the gas-phase insertion CuI + SiF2 → Cu(SiF2I) was studied in ωB97M-V//ωB97X-D3(BJ) (remark: this method missed its lab check on activation energies; part of the path wasn't followed, so the barrier may be higher), where its enthalpy of activation at 298 K measured from the separated reactants along the singlet path equals -76.0 kJ/mol. the reaction of IrF6 with PH3 to form Ir(PH2)F5 and HF in the gas phase was studied in r2SCAN-D4//ωB97X-D3(BJ) (remark: the same calculation in ωB97M-V missed its lab check on activation energies; strong spin-orbit coupling is left out), where its ΔH≠ at T = 298 K, quartet spin surface, step 1 of 2, relative to separated reactants equals 13.1 kJ/mol. the gas-phase insertion RhCl3 + GeH2 → Rh(GeH2Cl)Cl2 was studied in PBE0-D3(BJ)//ωB97X-D3(BJ) (remark: the same calculation in ωB97M-V missed its lab check on activation energies; a ground state's spin is unsure), where its relative enthalpy ΔH of the singlet TS in step 2 of 2 at 298 K (separated reactants as zero) equals -324.0 kJ/mol. the reaction of Ta(OH)2Br3 with H2O to form Ta(OH)3Br2 and HBr in the gas phase was studied in PW6B95-D3(BJ)//ωB97X-D3(BJ) (remark: the same calculation in ωB97M-V missed its lab check on activation energies; a lower saddle may exist), where its relative enthalpy ΔH of the singlet TS in step 2 of 2 at 298 K (separated reactants as zero) equals -1.8 kJ/mol.